Calculated properties

DFT-r2SCAN gives Na2CrTi2Se6 (space group P-1) an ω$_{max}$ of 312 cm⁻¹, a frequency of the uppermost LO branch as q → 0 of 310 cm⁻¹, an average phonon frequency ⟨ω⟩ of 158 cm⁻¹, a Debye temperature θ$_{D}$ from the average phonon frequency of 304 K, a maximum phonon gap of 0 cm⁻¹ and a zero-point energy (ZPE) of 29.4 meV per atom. r2SCAN+U predicts that Cr$_{2}$ReO$_{6}$ (space group P4$_{2}$/mnm) has an ω$_{max}$ of 806 cm⁻¹, an average phonon frequency ⟨ω⟩ of 425 cm⁻¹, a Debye temperature θ$_{D}$ from the average phonon frequency of 816 K, a maximum phonon gap of 43 cm⁻¹, a zero-point energy (ZPE) of 79.1 meV per atom and a gravimetric heat capacity at constant volume (298 K) of 0.408 kJ/(kg K). r2SCAN+rVV10 gives Nd2(C3H2O6)3·6H2O (space group R32) an ω$_{max}$ of 3609 cm⁻¹, a frequency of the uppermost LO branch as q → 0 of 3609 cm⁻¹, an average phonon frequency ⟨ω⟩ of 955 cm⁻¹, a Debye temperature θ$_{D}$ from the average phonon frequency of 1832 K, a maximum phonon gap of 1224 cm⁻¹ and a zero-point energy (ZPE) of 177.6 meV per atom. DFT-r2SCAN predicts that neodymium oxyhydride (NdHO) (space group P4/nmm) has an ω$_{max}$ of 1134 cm⁻¹, a frequency of the uppermost LO branch as q → 0 of 1126 cm⁻¹, an average phonon frequency ⟨ω⟩ of 478 cm⁻¹, a Debye temperature θ$_{D}$ from the average phonon frequency of 917 K, a maximum phonon gap of 186 cm⁻¹ and a zero-point energy (ZPE) of 88.9 meV per atom. DFT-r2SCAN gives ilmenite sodium bismuthate(V) (space group R$\bar{3}$) an ω$_{max}$ of 582 cm⁻¹, a frequency of the uppermost LO branch as q → 0 of 581 cm⁻¹, an average phonon frequency ⟨ω⟩ of 308 cm⁻¹, a Debye temperature θ$_{D}$ from the average phonon frequency of 591 K, a maximum phonon gap of 67 cm⁻¹ and a zero-point energy (ZPE) of 57.3 meV per atom. r2SCAN+U gives Co(SO4)F (space group P-1) an ω$_{max}$ of 1220 cm⁻¹, a frequency of the uppermost LO branch as q → 0 of 1212 cm⁻¹, an average phonon frequency ⟨ω⟩ of 466 cm⁻¹, a Debye temperature θ$_{D}$ from the average phonon frequency of 895 K, a maximum phonon gap of 330 cm⁻¹ and a zero-point energy (ZPE) of 86.7 meV per atom. DFT-r2SCAN predicts that Ba$_{2}$CaSi$_{4}$B$_{2}$O$_{14}$ (space group I$\bar{4}$2m) has an ω$_{max}$ of 1176 cm⁻¹, a frequency of the uppermost LO branch as q → 0 of 1176 cm⁻¹, an average phonon frequency ⟨ω⟩ of 514 cm⁻¹, a Debye temperature θ$_{D}$ from the average phonon frequency of 986 K, a maximum phonon gap of 41 cm⁻¹ and a zero-point energy (ZPE) of 95.6 meV per atom. DFT-r2SCAN predicts that Fe$_{13}$Ge$_{3}$ (space group Pm$\bar{3}$m) has an ω$_{max}$ of 302 cm⁻¹, an average phonon frequency ⟨ω⟩ of 200 cm⁻¹, a Debye temperature θ$_{D}$ from the average phonon frequency of 385 K, a maximum phonon gap of 0 cm⁻¹, a zero-point energy (ZPE) of 37.3 meV per atom and a gravimetric heat capacity at constant volume (298 K) of 0.388 kJ/(kg K). DFT-r2SCAN gives hexagonal BaPtO₃ (barium platinate) (space group P6₃mc) an ω$_{max}$ of 629 cm⁻¹, a frequency of the uppermost LO branch as q → 0 of 629 cm⁻¹, an average phonon frequency ⟨ω⟩ of 319 cm⁻¹, a Debye temperature θ$_{D}$ from the average phonon frequency of 611 K, a maximum phonon gap of 33 cm⁻¹ and a zero-point energy (ZPE) of 59.3 meV per atom. DFT-r2SCAN gives PbZr$_{3}$O$_{8}$ (space group I$\bar{4}$2m) an ω$_{max}$ of 704 cm⁻¹, a frequency of the uppermost LO branch as q → 0 of 702 cm⁻¹, an average phonon frequency ⟨ω⟩ of 347 cm⁻¹, a Debye temperature θ$_{D}$ from the average phonon frequency of 666 K, a maximum phonon gap of 0 cm⁻¹ and a zero-point energy (ZPE) of 64.6 meV per atom. DFT-r2SCAN predicts that ZrTi$_{3}$N$_{4}$ (space group Cmmm) has an ω$_{max}$ of 618 cm⁻¹, an average phonon frequency ⟨ω⟩ of 369 cm⁻¹, a Debye temperature θ$_{D}$ from the average phonon frequency of 708 K, a maximum phonon gap of 135 cm⁻¹, a zero-point energy (ZPE) of 68.7 meV per atom and a gravimetric heat capacity at constant volume (298 K) of 0.520 kJ/(kg K). r2SCAN+rVV10 predicts that Cd$_{3}$Se$_{2}$S (space group Cc) has an ω$_{max}$ of 287 cm⁻¹, a frequency of the uppermost LO branch as q → 0 of 287 cm⁻¹, an average phonon frequency ⟨ω⟩ of 141 cm⁻¹, a Debye temperature θ$_{D}$ from the average phonon frequency of 270 K, a maximum phonon gap of 55 cm⁻¹ and a zero-point energy (ZPE) of 26.2 meV per atom. r2SCAN+rVV10 predicts that Rb2AuBi (space group Cmcm) has an ω$_{max}$ of 155 cm⁻¹, a frequency of the uppermost LO branch as q → 0 of 155 cm⁻¹, an average phonon frequency ⟨ω⟩ of 66 cm⁻¹, a Debye temperature θ$_{D}$ from the average phonon frequency of 126 K, a maximum phonon gap of 25 cm⁻¹ and a zero-point energy (ZPE) of 12.2 meV per atom. DFT-r2SCAN gives lithium copper pyrophosphate (Li$_{2}$CuP$_{2}$O$_{7}$) (space group C2/c) an ω$_{max}$ of 1255 cm⁻¹, a frequency of the uppermost LO branch as q → 0 of 1245 cm⁻¹, an average phonon frequency ⟨ω⟩ of 500 cm⁻¹, a Debye temperature θ$_{D}$ from the average phonon frequency of 959 K, a maximum phonon gap of 103 cm⁻¹ and a zero-point energy (ZPE) of 93.0 meV per atom. r2SCAN+rVV10 gives K$_{6}$SnBr$_{8}$ (space group R$\bar{3}$) an ω$_{max}$ of 168 cm⁻¹, a frequency of the uppermost LO branch as q → 0 of 168 cm⁻¹, an average phonon frequency ⟨ω⟩ of 90 cm⁻¹, a Debye temperature θ$_{D}$ from the average phonon frequency of 172 K, a maximum phonon gap of 0 cm⁻¹ and a zero-point energy (ZPE) of 16.7 meV per atom. DFT-r2SCAN predicts that LaAgO2 (space group P63/mmc) has an ω$_{max}$ of 621 cm⁻¹, an average phonon frequency ⟨ω⟩ of 243 cm⁻¹, a Debye temperature θ$_{D}$ from the average phonon frequency of 467 K, a maximum phonon gap of 44 cm⁻¹, a zero-point energy (ZPE) of 45.2 meV per atom and a gravimetric heat capacity at constant volume (298 K) of 0.309 kJ/(kg K).